Calculated properties

We ran r2SCAN+U+rVV10 on MnFeO$_{2}$(OH) (space group P$\bar{3}$m1, #164) and found that its ΔE$_{f}$ is -1.62 eV/atom.
We ran r2SCAN+U+rVV10 on Cs$_{3}$YAl$_{2}$V$_{8}$Si$_{14}$O$_{46}$ (space group P1, #1) and found that its volume per atom is 16.3 Å3/atom.